Calculated properties

Formula & Case & Theory & Minimum interatomic distance between C of the adsorbed molecule and W of the substrate surface [angstrom] & Minimum interatomic distance between Mo of the adsorbed molecule and W of the substrate surface [angstrom] & Height of the precursor Mo atom above the topmost heavy atom of the undisturbed layer [angstrom] & Q$_{Bader}$(adsorbate) [e] \\
\hline
bare tungsten(110) & bis(cyclopentadienyl)dihydridomolybdenum adsorbed on a full inhibitor layer of acetylacetone (enol) (bound by Hacac → C5H7O2* + ½ H2; 2.7 per nm²), less one molecule per cell,, simulation cell cross-section 1.48 nm² & r2SCAN+rVV10 & 2.17 & 2.72 & -1.0 & -1.54 \\